DFT results

Compound	Space group	Theory	Result
SrTa4S8	P-1, No. 2	r²SCAN+rVV10	elastic modulus c11 195 GPa; elastic modulus c12 57.9 GPa; elastic modulus c13 17.9 GPa; elastic modulus c22 193 GPa; elastic modulus c23 17.1 GPa; elastic modulus c33 78.9 GPa
Y4GeBi2Se	P2/m, No. 10	r²SCAN+rVV10	imaginary part of the interband dielectric function at 0.5 eV 22; imaginary part of the interband dielectric function at 0.75 eV 12; imaginary part of the interband dielectric function at 1 eV 15; imaginary part of the interband dielectric function at 1.25 eV 13; imaginary part of the interband dielectric function at 1.5 eV 12; imaginary part of the interband dielectric function at 2 eV 11